Rb3SrMn2F9 (P-3m1) / r2SCAN+U / calculated smallest direct band-gap energy E_g,dir: 4.16 eV
Ba2SnSb2 (Immm) / r2SCAN+rVV10 / shear modulus G: 21.5 GPa / Young modulus: 54.5 GPa / Poisson's ratio (μ): 0.26 / crystal density: 5.93 g/cm³ / bulk modulus B: 38.4 GPa / universal anisotropy index A^U: 0.86
Sr3Al2ZrO9 (P-3m1) / DFT (r2SCAN) / real part of the dielectric function at 633 nm: 1.4 / ε″(633 nm): 0.52
HgRuF6 (P-1), 99Ru Mössbauer spectrum / DFT (r2SCAN) / ruthenium isomer shift referenced to metallic ruthenium: -0.33 mm/s / ruthenium nuclear quadrupole coupling e²Qq: 1.53 mm/s / principal EFG component V_zz at the Ru site: 19.8 ×10²¹ V/m² / electric field gradient asymmetry η at the ruthenium nucleus: 0.12
ω-Fe / DFT (r2SCAN) / optical absorption per unit volume of a small spherical particle in water between 400 and 700 nm: 14 μm²/μm³ / optical absorption per unit volume of a small spherical particle in water between 700 and 1350 nm: 6.5 μm²/μm³
Fe4Ge (P-1) / DFT (r2SCAN) / stiffness coefficient c45: 13.7 GPa / stiffness coefficient c46: -22.3 GPa / stiffness coefficient c56: -7.5 GPa
YMgInS4 (Imma) / r2SCAN + spin-orbit coupling / spin-orbit splitting energy Δ_0 of the valence band: 0.088 eV / VB spin splitting: 0.00 meV / valence-band spin-splitting strength α_v: 0.00 eV Å / SOC-induced conduction-band spin splitting: 0.00 meV / spin-splitting parameter α of the conduction band: 0.00 eV Å
Ca3LaY2Te6 (C2/m) / r2SCAN+rVV10 / per-atom electron population of the occupied Te(5p) states: 4.9 / barycentre of the filled part of the Te 5p band referenced to the Fermi energy: -4.16 eV
AgPd(SO4)2 (C2/m) / DFT (r2SCAN) / shear modulus G: 23.5 GPa / Young modulus: 61.4 GPa / Poisson's ratio (μ): 0.31 / crystal density: 4.37 g/cm³ / bulk modulus B: 44.0 GPa / universal anisotropy index A^U: 1.8
FeInO (P4/mmm) / r2SCAN+rVV10 / average net Bader charge per Fe atom: 1.25 e / average net Bader charge per In atom: 0.07 e / average net Bader charge per O atom: -1.32 e
CaMn2As2 (P-3m1) / GW (G0W0 from r2SCAN) / calculated band-gap energy: 0.9 eV
Sc3CrRu4 (P4/mmm) / DFT (r2SCAN) / bulk resistivity times mean free path along the axis where the product is largest: 18.4 ×10⁻¹⁶ Ω m²
Y2Ga12Al (P4/nbm) / DFT (r2SCAN) / N(E_F): 0.17 per eV per atom
NpBi (Fm-3m) / r2SCAN+rVV10 / barycentre of the filled part of the Bi 6p band referenced to the Fermi energy: -2.27 eV
NaTl2IrF6 (Fm-3m) / r2SCAN shifted to the HSE06 gap / long-wavelength refractive index: 1.77 / ε_∞: 3.15 / optical constant n at 589 nm: 1.80 / Abbe value: 42 / energy at which direct absorption first reaches 1 per micrometre: 4.14 eV / calculated absorption onset energy minus bandgap: 0.49 eV
Ag3TaI2F6 (C2/m) / r2SCAN shifted to the HSE06 gap / principal refractive index at 589 nm (35° from a): 1.86 / refractive index n along [010] at λ = 589 nm: 1.92 / n (λ = 589 nm, E at 38° to c): 2.00
BiGaTe (Cm) / hybrid DFT (HSE06) / calculated smallest direct band-gap energy E_g,dir: 0.84 eV / calculated band gap with SOC: 0.08 eV / calculated direct band gap with SOC: 0.35 eV
Mg5PdGa4 (P4/mmm) / DFT (r2SCAN) / width of the photon-energy range with hyperbolic dispersion: 0.00 eV / average interband contribution to Im(ε) in the 800–2500 nm range: 57
LiBi2Cl7 (P-1) / r2SCAN+rVV10 shifted to the HSE06 gap / principal refractive index at 589 nm (26° from a): 2.07 / n (λ = 589 nm, E at 37° to c): 2.10 / index of refraction at 589 nm along a principal axis tilted 12° from b: 2.13
KLiZrS3 (P21/m) / r2SCAN shifted to the HSE06 gap / long-wavelength refractive index: 2.31 / ε_∞: 5.31 / optical constant n at 589 nm: 2.50 / double refraction at long wavelengths: 0.228 / Δn(589 nm): 0.353 / energy at which direct absorption first reaches 1 per micrometre: 2.58 eV
Hf2TiNi4Sb4 (I-42m) / DFT (r2SCAN) / calculated direct band gap with SOC: 0.92 eV
Ba3MgSi2 (Ibam) / hybrid DFT (HSE06) / calculated band-gap energy: 0.5 eV
ZrTi2Ir2In3 (Amm2) / DFT (r2SCAN) / bulk resistivity times mean free path along the axis where the product is largest: 61.1 ×10⁻¹⁶ Ω m²
MgMo2O7 (P21/c) / DFT (r2SCAN) / B/G ratio: 1.83 / longitudinal speed of sound: 4.03 km s⁻¹ / v_t: 2.27 km s⁻¹ / average acoustic velocity: 2.52 km s⁻¹ / Θ_D: 299 K / lower limit of lattice thermal conductivity: 0.76 W/m-K